First-principles data

| Crystal | System | Method | Remark | Result |
|---|---|---|---|---|
| wurtzite AlN with 41.7% Er on the cation sublattice | 0 GPa, Al₂₈Er₂₀N₄₈ quasirandom supercell, single configuration, one polar domain | r²SCAN | not checked against measurements | piezoelectric tensor element e33 2.14 C/m²; piezoelectric tensor element e31 -0.71 C/m²; piezoelectric tensor element e15 -0.33 C/m²; e31,f -2.02 C/m² |
| wurtzite AlN with Mg on 8.33% of the cation sites and Zr on 8.33% of the cation sites | stress-free, one quasi-random Al40Mg4Zr4N48 cell, single domain | r²SCAN | not checked against measurements | piezoelectric tensor element e33 1.85 C/m²; piezoelectric tensor element e31 -0.64 C/m²; piezoelectric tensor element e15 -0.31 C/m²; e31,f -1.33 C/m² |
| wurtzite AlN with 16.7% Lu on the cation sublattice | (0001) film, -3% biaxial strain, one Al₄₀Lu₈N₄₈ SQS, single-domain | GGA-PBEsol | not checked against measurements | piezoelectric tensor element e33 1.16 C/m²; piezoelectric tensor element e31 -0.77 C/m²; piezoelectric tensor element e15 -0.57 C/m²; e31,f -1.21 C/m² |
| Zn and Zr co-doped wurtzite GaN (8.33% and 8.33% of cation sites, respectively) | 0 GPa, Ga₄₀Zn₄Zr₄N₄₈ quasirandom supercell, single configuration, one polar domain | HSE | not checked against measurements | piezoelectric tensor element e33 1.18 C/m²; piezoelectric tensor element e31 -0.49 C/m²; piezoelectric tensor element e15 -0.28 C/m²; e31,f -0.86 C/m² |
| FE o-phase HfO₂ (Pca2_1) containing clusters of adjacent substitutional Y atoms (12.5% of cations) and compensating O vacancies (3.12% of O sites) | stress-free Hf₂₈Y₄O₆₂ cell, monodomain, 1 = long axis, 3 = polarization direction with fluorite as the nonpolar reference | GGA-PBEsol | not checked against measurements; functionals disagree widely | piezoelectric tensor element e33 0.24 C/m² |
| Sn-doped polar orthorhombic HfO₂ (Pca2₁) with Sn on 12.5% of cation sites | at zero stress, single quasirandom Hf₂₈Sn₄O₆₄ supercell without domain walls, tensor axes: 1 long axis, 3 along P (P = 0 in fluorite) | GGA-PBEsol | not checked against measurements | piezoelectric tensor element e33 -1.81 C/m²; piezoelectric tensor element e31 -2.49 C/m²; piezoelectric tensor element e32 -1.64 C/m²; piezoelectric tensor element e15 -0.36 C/m²; piezoelectric tensor element e24 0.49 C/m² |
| wurtzite Al₀.₇₅Sc₀.₂₅N with 16.7% La on the cation sublattice | (0001) film, +3% biaxial strain, one Al₂₈Sc₁₂La₈N₄₈ SQS, single-domain | GGA-PBEsol | not checked against measurements | piezoelectric tensor element e33 2.97 C/m²; piezoelectric tensor element e31 -0.58 C/m²; piezoelectric tensor element e15 -0.37 C/m²; e31,f -2.80 C/m² |
| wurtzite GaN with 8.33% La on the cation sublattice | 0 GPa, Ga₄₄La₄N₄₈ quasirandom supercell, single configuration, one polar domain | r2SCAN+rVV10 | not checked against measurements | piezoelectric tensor element e33 0.92 C/m²; piezoelectric tensor element e31 -0.48 C/m²; piezoelectric tensor element e15 -0.38 C/m²; e31,f -0.77 C/m² |
| defective WZ Ga₀.₇₅Sc₀.₂₅N ([V_cation] = 2.08% of cation sites, [V_N] = 2.08% of N sites, mutually compensating) | 0 GPa, Ga₃₅Sc₁₂N₄₇ quasirandom supercell, single configuration, one polar domain | HSE | not checked against measurements | piezoelectric tensor element e33 1.34 C/m²; piezoelectric tensor element e31 -0.36 C/m²; piezoelectric tensor element e15 -0.24 C/m²; e31,f -0.89 C/m² |
| wurtzite Ga0.75Sc0.25N with Y on 2.08% of the cation sites | stress-free, one quasi-random Ga35Sc12YN48 cell, single domain | HSE | not checked against measurements | piezoelectric tensor element e33 1.53 C/m²; piezoelectric tensor element e31 -0.50 C/m²; piezoelectric tensor element e15 -0.27 C/m²; e31,f -1.19 C/m² |
| La-substituted polar orthorhombic HfO₂ with La on 6.25% of cation sites and 1.56% of the O sites vacant to compensate it | (001) film, -3% biaxial strain, Hf₃₀La₂O₆₃ SQS cell, single domain, axis 1 = long axis, axis 3 ∥ P (fluorite reference) | GGA-PBEsol | not checked against measurements; functionals disagree widely | piezoelectric tensor element e33 -0.25 C/m² |
| Y-substituted polar orthorhombic HfO₂ with Y on 6.25% of cation sites and 1.56% of the O sites vacant to compensate it | (111) film, -1% biaxial strain, Hf₃₀Y₂O₆₃ SQS cell, single domain, axis 1 = long axis, axis 3 ∥ P (fluorite reference) | r2SCAN+rVV10 | not checked against measurements | piezoelectric tensor element e33 -1.42 C/m²; piezoelectric tensor element e31 -1.11 C/m²; piezoelectric tensor element e32 -1.38 C/m²; piezoelectric tensor element e15 -0.13 C/m²; piezoelectric tensor element e24 0.64 C/m² |